Simulation summary

| Formula | Method | Result |
|---|---|---|
| CH2CH adsorbed on Ni/Si-terminated NiSi(111) | rev-vdW-DF2 | closest C(ads)–Si(surf) contact 1.93 Å; C-H bond length of the adsorbed species 1.10 Å; intramolecular C–C bond length of the adsorbed species 1.55 Å |
| CCN adsorbate on CoSi2(111), Si-terminated | rev-vdW-DF2 | closest C(ads)–Si(surf) contact 2.00 Å; closest C(ads)–Co(surf) contact 2.04 Å; closest N(ads)–Si(surf) contact 1.85 Å; intramolecular C–C bond length of the adsorbed species 1.35 Å; C-N bond length of the adsorbed species 1.23 Å |